* amorphous SiO2 with 4.1 OH/nm², band of the Si-O stretch of OH bonded to Si (mixed with the motion of the slab's own bonds; 3 modes per cell), 1.5 nm² cell: HSE06-D3(BJ) (remark: one small patch, and a learned potential made the glass) mean bond length ⟨r⟩ of the stretching bonds 1.623 angstrom
* β-Si3N4(0001) with 6.0 NH2/nm² and 6.0 NH/nm², band of the symmetric N-H stretch of hydrogen-bonded NH2 bonded to N (one mode per cell) at the reacting site after the step N-MoF5* + N2H4 → N-MoF4(NHNH2)* + HF (earlier: MoF6 binds at N-H and loses F as HF; one surface proton had also moved), 1.5 nm² cell: DFT (PBEsol) (remark: the product may have lower forms) mean bond length ⟨r⟩ of the stretching bonds 1.029 angstrom